First-principles data

Crystal	Space group	Case	Theory	Remark	Result
cinnabar-type HgO	-	uniaxial [0001] strain of +2.4%, laterally clamped	r2SCAN+D3(BJ)	doubtful: two programs disagree under rVV10	computed direct gap E$_g$,dir 1.851 eV
Pd$_2$Si$_3$	P6$_3$/mmc	uniaxial [0001] strain of +2.4%, laterally clamped	r2SCAN+rVV10	-	DOS near E$_F$ (about ±0.2 eV) 0.268 states/eV per atom; strain-induced change in total energy 6.608 meV atom⁻¹; uniaxial normal stress (compression negative) 5.374 GPa
ordered Zn$_{0.25}$Cd$_{0.75}$Te	P3m1	-	DFT-HSE06	-	computed direct gap E$_g$,dir 1.564 eV
TlNbO$_4$	P2/c	-	DFT-PBEsol	without LO-TO splitting	highest Γ-point phonon frequency 756 cm⁻¹